* non-crystalline InGaZnO4 formed by cooling at 3 kelvin per picosecond, O atom (bonded to 1 In, 1 Ga and 2 Zn; 3.06 Å from the defect) at interstitial H (charge +1; as a hydroxyl; nearest metals In at 2.6 Å, Zn at 2.6 Å, In at 2.6 Å, Ga at 2.7 Å and Zn at 2.9 Å): LAK on r2SCAN geometries (remark: such values missed their lab check; a learned potential made the glass; includes a lasting rearrangement of the glass) ¹⁷O quadrupole coupling constant (C_Q) 2.91 MHz